* amorphous Al2O3 with 7.2 OH per nm², reaction O-H* + GaCl3 → O-GaCl2* + HCl at a full inhibitor layer of aniline (bound by aniline + OH* → C6H6N* + H2O; 4.5 per nm²), 1.11 nm² cell, gas at 10 Pa: transition-state theory on r²SCAN+rVV10 (remark: not checked against measurements; from a constrained structure, not a true saddle; one patch of a glass that a learned potential made; the slab has a lower form; the top may be a constrained point on the way into the layer; with estimated vibrations) log10 of the net rate per site in s⁻¹ at 150 °C, ignoring competing reactions -13.8, log10 of the net rate per site in s⁻¹ at 250 °C, ignoring competing reactions -11.6, log10 of the net rate per site in s⁻¹ at 350 °C, ignoring competing reactions -10.1
* methylated amorphous SiO2 (a model of SiOCH), with 2.8 Si-CH3 and 1.4 OH per nm², reaction AlH3(NMe3) → AlH3* + NMe3 (AlH3(NMe3) = trihydrido(trimethylamine)aluminium) at a full inhibitor layer of (dimethylamino)trimethylsilane (bound by SiMe3(NMe2) + H* → SiC3H9* + C2H7N; 0.7 per nm²), 1.45 nm² cell, gas at 10 Pa: transition-state theory on r²SCAN+rVV10 (remark: not checked against measurements; no saddle was found; one patch of a glass that a learned potential made; the products lie above the transition state; the slab may have a lower form; with estimated vibrations) log10 of the net rate per site in s⁻¹ at 150 °C, ignoring competing reactions -4.8, log10 of the net rate per site in s⁻¹ at 250 °C, ignoring competing reactions -3.6, log10 of the net rate per site in s⁻¹ at 350 °C, ignoring competing reactions -3.0
* clean W(110), reaction CH3SO3* → CH3* + SO2* + O* at a full inhibitor layer of methanesulfonic acid (bound by MeSO3H → CH3SO3* + ½ H2; 6.1 per nm²), 1.48 nm² cell: transition-state theory on r²SCAN+rVV10 (remark: this method missed its lab check on layers' densities and losses; faster ways of decomposing weren't searched; other bonds change too; the product can fall back, so it assumes a further step that takes 1 s; the products may lie far above their lowest places; with estimated vibrations) log10 of the net rate per site in s⁻¹ at 150 °C, ignoring competing reactions -11.1, log10 of the net rate per site in s⁻¹ at 250 °C, ignoring competing reactions -8.9, log10 of the net rate per site in s⁻¹ at 350 °C, ignoring competing reactions -7.4, log10 of the net rate per site in s⁻¹ at 450 °C, ignoring competing reactions -6.3
* amorphous Si3N4 with 4.3 NH2 and 4.3 NH per nm², reaction N-H* + MoCp2H2 → N-MoH2(C5H5)* + CpH (MoCp2H2 = bis(cyclopentadienyl)dihydridomolybdenum) at a full inhibitor layer of acetic acid (bound by AcOH + NH2* → C2H3O2* + NH3; 4.3 per nm²), less one molecule per cell,, 1.16 nm² cell, gas at 10 Pa: transition-state theory on r²SCAN+rVV10 (remark: not checked against measurements; its edge-sharing tetrahedra may be unusually reactive; one patch of a glass that a learned potential made; the slab has a lower form; with estimated vibrations) log10 of the net rate per site in s⁻¹ at 150 °C, ignoring competing reactions -32.9, log10 of the net rate per site in s⁻¹ at 250 °C, ignoring competing reactions -27.0, log10 of the net rate per site in s⁻¹ at 350 °C, ignoring competing reactions -22.9